First-principles data

Calculations on Sn<sub>3</sub>IrRh<sub>2</sub>Mg<sub>3</sub> (P-62m) with r2SCAN yield a formation energy of -0.41 eV/atom.